Compound  Symmetry  System  Theory  Remark  Result
amorphous In-Ga oxide (In:Ga = 1:1)  -  Ga atom (neighbours O at 1.83, 1.85 and 1.89 Å; H at 1.65 Å; nearest metal Ga at 3.19 Å; 1.64 Å from the defect) at an O vacancy holding one H (charge +1; as H on metal; the missing O was bonded to 1 In and 2 Ga; nearest metals Ga at 1.6 Å, In at 2.2 Å, Ga at 2.8 Å, In at 3.4 Å and Ga at 3.6 Å)  LAK ΔSCF on r2SCAN geometries  not checked against measurements; a learned potential made the glass; includes a lasting rearrangement of the glass; without the cell's charged background, about 0.2 eV higher per unit of positive charge  ΔBE(Ga 2p) relative to the Ga mean in the defect-free film 0.53 eV
single Ir-for-Si substitution in the terminating Si plane of IrSi(011)  -  lattice parameters b < a < c  r2SCAN+rVV10 on rescaled rev-vdW-DF2 geometries  the same calculation in rev-vdW-DF2 missed its lab check on pure metals  energy to replace one silicon atom with iridium using the elemental solids as reservoirs 2.77 eV
zinc-blende SiGe  -  complex formed by a Ga-on-Si substitution and a H interstitial defect, an ordered alloy, charge -1, spin 1/2, about Cs symmetry, nucleus: Ge with 4 Si at 2.39 to 2.40 Å, 5.81 Å from the atom with the most spin  r2SCAN on HSE06 geometries  this charge is never the stable one; probably depends on the cell's size  spin density integrated over the atom's Voronoi cell 0.009 electrons
elementary step Al(C2H5)3* ⟶ Al(C2H5)2* + C2H5* on Al3Ta(110) (Al termination) precovered with 5.0 C2H5/nm²  -  periodic surface cell of 1.4 square nanometres  rev-vdW-DF2  this method missed its lab check on clean surfaces' barriers; it may split as it lands; the layer rearranges into a higher form than its reference, and a lower one may exist; no saddle, and the path may rise further  maximum energy along the proposed reaction path, relative to the adsorbed reactant 1.88 eV
adsorbed Cu monomer on O-modified Pt(111) (¼ ML O)  -  -  RPBE  the same calculation in r2SCAN+rVV10 missed its lab check on metal adatoms; the added element's arrangement is assumed  adatom binding energy relative to the free atom (negative = bound) -2.287 eV
HfZrO4  Pc  Al on Hf's site next to C on O's site, polar orthorhombic phase, Hf and Zr in alternate (001) planes, charge 0, spin 1/2, on the O site with 2 Hf and 1 Zr at a mean 2.11 Å, about C1 symmetry, nucleus: C with 1 O at 1.47 Å, 1 Al at 1.93 Å and 1 Zr at 2.31 Å, part of the defect and with the most spin  r2SCAN on HSE06 geometries  -  spin density integrated over the atom's Voronoi cell 0.748 electrons
In-Zn-O in the amorphous phase (In:Zn at. ratio 2:1)  -  O atom (bonded to 3 In and 1 Zn; 2.76 Å from the defect) at an O vacancy holding one H (charge -1; as H on metal; the missing O was bonded to 4 In; nearest metals In at 1.7 Å, In at 2.4 Å, In at 2.5 Å, In at 2.5 Å and Zn at 2.8 Å)  r2SCAN  such values missed their lab check; a learned potential made the glass; it may ionize in a larger cell; metals trap two of the electrons, and in HSE06 such forms are almost never as stable as charge +1; includes a lasting rearrangement of the glass  ¹⁷O NMR quadrupolar coupling parameter C_Q -1.86 MHz; EFG asymmetry parameter η 0.86
wurtzite ZnO(10-10) fluorinated to 11.9 F/nm²  -  C atom (in CH3; bonded to 3 H, and to Zn of the surface) of reacted GaMe3 (split into C2H6Ga (on F and O) and CH3 (on Zn)), surface concentration Γ = 0.75 nm⁻²  r2SCAN+rVV10  the surface is metastable, as it has a lower form; other products may be lower  C–H bond length 1.09 angstrom; r(C_ads–Zn_surf) 1.90 angstrom; z coordinate relative to the highest non-hydrogen atom of the slab without adsorbate 1.2 angstrom
m-zirconium dioxide  -  complex formed by a Ca-on-Zr substitution and a Si-on-Zr substitution, charge -2, C1 symmetry, local vibrational mode: the highest of 3, mainly a stretch of O-Si  r2SCAN  -  squared amplitude of the normalised mass-weighted eigenvector on one O atom at a distance of 1.62 Å from the defect Si 0.73; fraction of the mode's kinetic energy localized on the defect's Si atom 0.19; squared amplitude of the normalised mass-weighted eigenvector on one O atom at a distance of 1.67 Å from the defect Si 0.03
reaction Si2H6* → 2 SiH3* on Si-terminated PtSi(011) (axes b < a < c) precovered with 3.8 CH3 per nm²  -  periodic surface cell of 1.58 square nanometres  optB88-vdW//rev-vdW-DF2  not checked against measurements  ΔrE for separately adsorbed species -1.34 eV
In-Ga-Zn oxide (amorphous, 1:4:1 metal atomic ratio)  -  O atom (bonded to 3 Ga and 1 Zn; 3.22 Å from the defect) at an O vacancy (charge +2; the missing O was bonded to 1 In, 2 Ga and 1 Zn; nearest metals Ga at 1.9 Å, Zn at 2.2 Å, In at 2.3 Å, Ga at 2.4 Å and Ga at 3.5 Å)  r2SCAN  such values missed their lab check; a learned potential made the glass; includes a lasting rearrangement of the glass  ¹⁷O NMR quadrupolar coupling parameter C_Q -2.96 MHz; EFG asymmetry parameter η 0.88
In-Ga-O in the amorphous phase (In:Ga at. ratio 2:1)  -  O atom (bonded to 1 In and 2 Ga; 2.37 Å from the defect) at an O vacancy (charge +2; the missing O was bonded to 1 In and 2 Ga; nearest metals Ga at 2.1 Å, Ga at 2.2 Å, In at 2.3 Å, Ga at 3.2 Å and In at 3.5 Å)  r2SCAN  not checked against measurements; a learned potential made the glass; without the cell's charged background, about 0.2 eV higher per unit of positive charge; with the core hole its sign may differ  initial-state O 1s binding energy relative to the average for oxygen in the defect-free film 0.84 eV; initial-state O 1s core-level binding energy shift relative to the same atom in the defect-free structure 0.57 eV